Simulation summary

At the r²SCAN on a learned potential's geometries level, an added helium atom in amorphous Ta36Si14N50 (averaged over the simulated samples) (remark: a learned potential made the glass; too high, as those sites weren't relaxed in DFT) shows a median of the other sites' energies referenced to the most stable site of 1.97 eV.
At the r²SCAN on a learned potential's geometries level, an added oxygen atom in amorphous W2C (averaged over the simulated samples) (remark: a learned potential made the glass; too high, as those sites weren't relaxed in DFT) shows a median of the other sites' energies referenced to the most stable site of 2.57 eV.
According to r²SCAN on a learned potential's geometries, an added oxygen atom in amorphous TaB2 (averaged over the simulated samples) (remark: a learned potential made the glass; too high, as those sites weren't relaxed in DFT) has a median of the other sites' energies referenced to the most stable site of 2.82 eV.
According to r²SCAN on a learned potential's geometries, an extra S atom in amorphous WSi2 (mean over cells) (remark: a learned potential made the glass; too high, as those sites weren't relaxed in DFT) has a median of the other sites' energies referenced to the most stable site of 2.77 eV.